At the LAK on r2SCAN geometries level, AlN (P63mc) with B on 2.78% of the Al sites (1.3×10²¹ cm⁻³) (periodic array of neutral dopants, at the undoped r2SCAN lattice, no spin-orbit coupling) (remark: the same calculation in HSE06 missed its lab check) shows a calculated ΔE_g on doping (host-like band edges) of -0.145 eV. At the LAK on r2SCAN geometries level, anatase TiO2:Sb (I41/amd) with Sb_Ti on 6.25% of Ti sites, 1.8×10²¹ cm⁻³ (periodic array of neutral dopants, at the undoped r2SCAN lattice, no spin-orbit coupling) (remark: the same calculation in HSE06 missed its lab check) shows a calculated ΔE_g on doping (host-like band edges) of 0.230 eV. According to LAK on r2SCAN+rVV10 geometries, 2H-WS2 (P63/mmc) with Se on 2.08% of the S sites (7.7×10²⁰ cm⁻³) (bulk layered crystal, periodic array of neutral dopants, at the undoped r2SCAN+rVV10 lattice, no spin-orbit coupling) (remark: the same calculation in HSE06 missed its lab check) has a calculated ΔE_g on doping (host-like band edges) of -0.007 eV. At the LAK on r2SCAN+rVV10 geometries level, 2H-MoSe2 (P63/mmc) with Sb on 6.25% of the Se sites (2.0×10²¹ cm⁻³) (bulk layered crystal, periodic array of neutral dopants, at the undoped r2SCAN+rVV10 lattice, no spin-orbit coupling) (remark: the same calculation in HSE06 missed its lab check) shows a calculated ΔE_g on doping (host-like band edges) of -0.115 eV.